{"formula": "3C-SiC", "sg": "F-43m", "case": "vacancy of Si next to interstitial H, 3C polytype, charge -1, spin 1, about C3v symmetry, nucleus: C with 4 Si at 1.88 to 1.91 Å, 2.97 Å from the atom with the most spin, mean of 6 alike", "xc": "HSE06", "principal ¹³C hyperfine coupling constant of smallest magnitude [MHz]": 5.07, "intermediate-magnitude principal value of the ¹³C hyperfine tensor [MHz]": 5.11, "¹³C hyperfine tensor eigenvalue with the largest absolute value [MHz]": 10.4, "core contribution to A_iso(¹³C) [MHz]": -1.72}
{"formula": "C", "sg": "Fd-3m", "case": "N on C's site, charge 0, spin 1/2, about C3v symmetry, nucleus: C with 3 C at 1.48 Å, with the most spin", "xc": "HSE06", "principal ¹³C hyperfine coupling constant of smallest magnitude [MHz]": 128, "intermediate-magnitude principal value of the ¹³C hyperfine tensor [MHz]": 128, "¹³C hyperfine tensor eigenvalue with the largest absolute value [MHz]": 334, "core contribution to A_iso(¹³C) [MHz]": -82.0}